Q: What does DFT (r2SCAN) give for a Bi_Ga center in zinc-blende GaAs (charge-neutral)?
A: The Bi off-site displacement Δr is 0.00 Å.